First-principles data

Q: What does HSE06 ΔSCF on r2SCAN+rVV10 geometries give for a surface Al atom (bonded to 5 O, and to F of the adsorbate; 1.6 Å below the adsorbate-free surface's top heavy atom) beside reacted HF (split into F (on Al) and H (on O)) on (1-102) face of alpha-phase Al2O3, hydroxylated to 4.1 terminally bound and 4.1 bridge-bonded OH per nm² (0.82 nm⁻² coverage) (remark: its lab check passed, but had no case like this; its calibration, in a metal, may not carry over; other products may be lower)?
A: The core-level Al 2p3/2 binding energy (from the vacuum level of the adsorbate-free surface, calibrated to one measured line) is 79.30 eV.

Q: What does PBEsol ΔSCF on r2SCAN+rVV10 geometries give for a surface Al atom (bonded to 3 N, and to I of the adsorbate; level with the adsorbate-free surface's top heavy atom) beside intact adsorbed SiH2I2 on clean (10-10) surface of AlN (1.08 nm⁻² coverage) (remark: its lab check passed, but had no case like this; its calibration, in a metal, may not carry over; at best metastable, as a reacted form is lower)?
A: The core-level Al 2p3/2 binding energy (from the vacuum level of the adsorbate-free surface, calibrated to one measured line) is 77.89 eV.